DFT results

According to r²SCAN, the (010) surface plane of intermetallic MgRh2Zn3 in P21/m (t_film = 8.1 Å) has a density of states within about 0.2 eV of the Fermi level of 0.446 states/eV per atom.
According to PBEsol, the (001) surface of CrB-type SrGe in Cmcm (10.3 Å film) has a density of states within about 0.2 eV of the Fermi level of 0.424 states/eV per atom.
At the PBEsol level, MgGePAs in I212121 shows a bulk modulus of 63 GPa.
According to TM, the (100) surface plane of D022 niobium trialuminide (t_film = 3.8 Å) has a theoretical band gap of 0.0 eV. As measured, bulk NbAl3 (tI8 (Al3Ti type), I4/mmm) has a band gap of 0 eV (a metal, no gap).